First-principles data

Q: What does rev-vdW-DF2 give for CdCl2-type CoCl2 (R-3m)?
A: The lowest zone-center optical phonon frequency (negative if imaginary) is 158.3 cm⁻¹.

Q: What does PET-MAD-S 1.6 (machine-learned potential) give for CdHgS2 (R3m) (-0.5% uniaxial strain along [11-20])?
A: The lowest zone-center optical phonon frequency (negative if imaginary) is 25.59 cm⁻¹.